Calculated properties

With LDA, we obtain for Ag1 Cd5 [P4/mmm, no. 123] a density of electronic states g(E) within roughly 0.2 eV on either side of the Fermi level of 0.362 states/eV per atom. With r2SCAN+D3(BJ), we obtain for C4 F12 P2 [P-1, no. 2] (pressure: 1.5 GPa) a density of 2.577 g cm⁻³, an average nearest-neighbour interatomic distance of 1.400 Å, a shortest P nearest-neighbour distance of 1.899 Å and a first-shell P bond distance (max.) of 1.908 Å. Calculations on C1 Fe1 Se2 Ta1 [P3m1, no. 156] with r2SCAN+D3(BJ) yield an E_form of -0.41 eV atom⁻¹. Calculations on In2AgZn [P4mm] with r2SCAN yield a volume per atom of 20.7 Å^3/atom. With SevenNet-l3i5 (machine-learned potential), we obtain for Ti5NbAl2C4 [P3m1] (remark: without LO-TO splitting) a highest-frequency Γ mode without LO–TO splitting of 683 1/cm. With DD-RSH-CAM, we obtain for Al1 Nb1 O6 Sr2 [I4/m, no. 87] a calculated minimum direct band gap of 5.707 eV. Calculations on C1 N2 O2 Y2 [P6_3/mmc, no. 194] (+2.25% [0001] uniaxial strain, lateral dimensions fixed) with r2SCAN (remark: without LO-TO splitting) yield a highest-frequency Γ mode without LO–TO splitting of 2204 1/cm. Calculations on As1 Bi2 Na3 Sr3 Zn3 [Imm2, no. 44] with HSE06 yield a calculated E_gap of 0.38 eV.